The band of the bend of OH bonded to Si (mixed with the Si-O stretch of OH bonded to Si; 2 modes per cell) at the reacting site after the step O-H* + O-HfI3* → (O)2HfI2* + HI (earlier: HfI4 binds at O-H and loses I as HI) on amorphous SiO2 with a surface OH density of 4.1 nm⁻² (1.5 nm² cell) was studied in rev-vdW-DF2 (remark: such values missed their lab check in r2SCAN+rVV10; one small patch, and a learned potential made the glass; the product may have lower forms; less sure, as it couples to atoms that were held), where its harmonic wavenumber (intensity-weighted mean) equals 873 cm-1.
Within rev-vdW-DF2, the band of the Si-Cl stretch of Cl bonded to Si (mixed with the motion of the slab's own bonds; one mode per cell) at the reacting site after the step BCl3(g) → BCl2* + Cl* (at two bonded surface atoms (bare Si and bare Si)) on otherwise H-terminated Si(110) (1.3 nm² cell) (remark: the product may have lower forms) is found to have a harmonic wavenumber of 490 cm-1.
Within r2SCAN+rVV10, the band of the antisymmetric deformation of CH3 bonded to N (2 modes per cell) at the reacting site after the step NMe2* → NMe* + CH3* (earlier: NMe2 is adsorbed alone) on bare Mo(110) (1.1 nm² cell) (remark: such values missed their lab check in r2SCAN+rVV10; the product may have lower forms) is found to have a harmonic wavenumber (intensity-weighted mean) of 1461 cm-1 and a harmonic wavenumber with D in place of H of 1052 cm-1.
Interstitial H in zinc-blende ZnS (F-43m) (charge +1, C3v symmetry, local vibrational mode: the 2nd highest of 4 found about its light atoms, a bend or wag of H across its bond to S, 2-fold degenerate) was studied in RPBE at r2SCAN's lattice, where its harmonic wavenumber (64-site cell, one k-point) equals 408 cm-1.
Within r2SCAN+rVV10, the band of the O-H stretch of OH bonded to Ga and In (one mode per cell) at the reacting site before the step O-H* + SiH3(NiPr2) → O-SiH3* + HNiPr2 on amorphous InGaZnO4 with a surface OH density of 6.9 nm⁻² (1.2 nm² cell) (remark: such values missed their lab check in r2SCAN+rVV10; one small patch, and a learned potential made the glass) is found to have a harmonic wavenumber of 3772 cm-1, an anharmonic wavenumber (Morse estimate) of 3586 cm-1 and a harmonic wavenumber with D in place of H of 2746 cm-1.
A gain peak (mostly the O-H stretch of hydrogen-bonded OH bonded to Si; the highest in wavenumber of 3 such) in the infrared difference spectrum (after less before, reacting groups only, field normal to the surface, 20 cm-1 line width) of the step O-H* + HfCl4 → O-HfCl3* + HCl on OH-functionalized 4H-SiC(0001) with one group per top-layer Si atom (1.0 nm² cell) was studied in r2SCAN+rVV10 (remark: an idealized termination; the product may have lower forms), where its harmonic wavenumber equals 3699 cm-1.
The band of the bend of OH bonded to three Al (the lower in wavenumber of 2 such; 3 modes per cell) at the reacting site before the step O-H* + SiMe3(NMe2) → O-SiMe3* + HNMe2 on OH-terminated α-Al2O3(1-102) with 4.1 terminal OH nm⁻² and 4.1 bridging OH nm⁻² (1.2 nm² cell) was studied in rev-vdW-DF2 (remark: such values missed their lab check in r2SCAN+rVV10), where its harmonic wavenumber (intensity-weighted mean) equals 1085 cm-1.
A Si–O defect pair (Si_Hf–O_i) in ordered Hf0.5Zr0.5O2 (Pc) (polar orthorhombic phase, Hf and Zr in alternate (001) planes, charge -2, at a 3-fold site of O, C1 symmetry, local vibrational mode: the 2nd highest of 3 found about its light atoms, mainly a stretch of O-Si) was studied in PBEsol at r2SCAN's lattice (remark: its lab check passed, but had no case like this; may lie within the host's longitudinal optical band), where its harmonic wavenumber equals 800 cm-1.
The band of the symmetric C-H stretch of CH3 bonded to Al (one mode per cell) at the reacting site before the step Cl* + AlMe2* → AlMe2Cl (earlier: AlMe2Cl monomer dissociates at its bond to Cl) on bare (111)-oriented Ir (1.0 nm² cell) was studied in r2SCAN+rVV10 (remark: such values missed their lab check in r2SCAN+rVV10), where its harmonic wavenumber equals 3006 cm-1, its anharmonic wavenumber (Morse estimate) equals 2879 cm-1 and its harmonic wavenumber with D in place of H equals 2156 cm-1.
The band of the bend of OH bonded to Si (2 modes per cell) at the reacting site before the step O-H* + SiMe3(NMe2) → O-SiMe3* + HNMe2 on β-Si3N4(0001) with 6.0 OH and 6.0 NH per nm² (1.5 nm² cell) was studied in rev-vdW-DF2 (remark: such values missed their lab check in r2SCAN+rVV10), where its harmonic wavenumber (intensity-weighted mean) equals 983 cm-1.
A S–H defect pair (S_As–H_i) in CuAu-I ordered In0.5Ga0.5As (In and Ga in alternate (001) planes (the real alloy is mostly random), charge 0, Cs symmetry, local vibrational mode: the highest of 5, mainly a stretch of Ga-H) was studied in r²SCAN, where its harmonic wavenumber equals 1700 cm-1, its harmonic wavenumber (64-site cell, one k-point) equals 1700 cm-1 and its harmonic wavenumber (D in place of the defect's H) equals 1209 cm-1.
Within RPBE at r2SCAN's lattice, a P–S defect pair (P_N–S_N) in wurtzite GaN (P63mc) (charge +1, C1 symmetry, local vibrational mode: the 3rd highest of 3, mainly a stretch of Ga-P, in a phonon gap) (remark: its lab check passed, but had no case like this) is found to have a harmonic wavenumber of 467 cm-1.
As on Ge's site next to interstitial H in diamond-cubic Ge (Fd-3m) (at the measured lattice, charge 0, C3v symmetry, local vibrational mode: the highest of 2, mainly a stretch of Ge-H) was studied in r²SCAN (remark: the cell may be too small), where its harmonic wavenumber equals 1770 cm-1, its harmonic wavenumber (64-site cell, one k-point) equals 1761 cm-1 and its harmonic wavenumber (D in place of the defect's H) equals 1258 cm-1.
Within r²SCAN, a C–Si defect pair (C_As–Si_Al) in zincblende AlAs (F-43m) (charge 0, C3v symmetry, local vibrational mode: the 3rd highest of 5 found about its light atoms, mostly of atoms other than the defect's Si and C, 2-fold degenerate, in a phonon gap) (remark: its lab check passed, but had no case like this; further local modes may be missing) is found to have a harmonic wavenumber of 292 cm-1, a harmonic wavenumber (64-site cell, one k-point) of 288 cm-1 and a harmonic wavenumber (³⁰Si in place of ²⁸Si at the defect's Si) of 291 cm-1.
A C–Si defect pair (C_O–Si_Hf) in polar orthorhombic HfO2 (Pca21) (charge +4, at a 4-fold site of O, C1 symmetry, local vibrational mode: the highest of 5, mainly a stretch of O-C) was studied in HSE06 at r2SCAN's lattice (remark: its lab check passed, but had no case like this), where its harmonic wavenumber equals 1498 cm-1.
The band of the W-C stretch of C bonded to O, two Ru and W (mixed with the W-C stretch of C bonded to O and W; one mode per cell) at the reacting site after the step W(CO)5* → W(CO)4* + CO* (earlier: W(CO)6 dissociates at its bond to CO) on bare (0001)-oriented Ru (1.0 nm² cell) was studied in r2SCAN+rVV10 (remark: such values missed their lab check in r2SCAN+rVV10; the product may have lower forms), where its harmonic wavenumber equals 449 cm-1.
A N–Zn defect pair (N_O–Zn_i) in wurtzite ZnO (P63mc) (charge +1, C1 symmetry, local vibrational mode: the highest of 3 found about its light atoms, mainly a stretch of Zn-N) was studied in r²SCAN (remark: its lab check passed, but had no case like this), where its harmonic wavenumber equals 658 cm-1 and its harmonic wavenumber (¹⁵N in place of ¹⁴N at the defect's N) equals 640 cm-1.
Within RPBE at r2SCAN's lattice, interstitial F next to interstitial H in CaF2 (Fm-3m) (charge 0, C3v symmetry, local vibrational mode: the highest of 4, mainly a stretch of F-H) (remark: rough, as the stretch pulls hard on its neighbours) is found to have a harmonic wavenumber of 2531 cm-1.
Within HSE06 at r2SCAN's lattice, a Mg–O defect pair (Mg_Ga–O_As) in zincblende GaAs (F-43m) (charge 0, Cs symmetry, local vibrational mode: the 3rd highest of 4, shared by the defect's Mg and O) is found to have a harmonic wavenumber (64-site cell, one k-point) of 335 cm-1.
Within GGA-PBEsol, the band of the symmetric Si-C stretch of CH3 bonded to Si (mixed with the antisymmetric Al-N stretch of N bonded to three Al and Si; the lower in wavenumber of 2 such; one mode per cell) at the reacting site after the step SiMe3(NMe2) → SiMe3* + NMe2* on bare (10-10) facet of AlN (0.9 nm² cell) (remark: the product may have lower forms) is found to have a harmonic wavenumber of 631 cm-1.
Within HSE, a Cl–N defect pair (Cl_Se–N_Se) in 2H-WSe2 (P63/mmc) (2H polytype, at the measured lattice, charge 0, C3v symmetry, local vibrational mode: the highest of 3, 2-fold degenerate) is found to have a harmonic wavenumber of 618 cm-1.
Within HSE, a Nb–O defect pair (Nb_Mo–O_S) in 2H-MoS2 (P63/mmc) (2H polytype, at the measured lattice, charge -1, Cs symmetry, local vibrational mode: the highest of 4) is found to have a harmonic wavenumber of 560 cm-1.
A Sn–O defect pair (Sn_In–O_i) in cubic In2O3 (charge +1, C1 symmetry, local vibrational mode: the only one found about its light atoms, mainly a stretch of O-O) was studied in PBEsol at r2SCAN's lattice (remark: its lab check passed, but had no case like this), where its harmonic wavenumber equals 920 cm-1.